Simulation summary

Q: What does DFT-r2SCAN give for the point defect Ge_{Se} in S3SeZn4 (space group P-43m) (alloy with ordered site occupancies) (remark: this charge state isn't settled)?
A: The shortest Ge–S bond length, q = +4 is 2.37 Å and the Ge displacement from the ideal lattice site, charge state +4 is 1.84 Å.